{"formula": "LiAc2InS5", "sg": "Cmc21, No. 36", "xc": "r2SCAN", "field gradient Vzz (Li) [×10²¹ V/m²]": -0.069, "field gradient's asymmetry (Li)": 0.66, "quadrupole coupling size (Li) [MHz]": 0.067, "highest NQR line (Li) [MHz]": 0.036, "field gradient Vzz (In) [×10²¹ V/m²]": 2.78, "field gradient's asymmetry (In)": 0.48}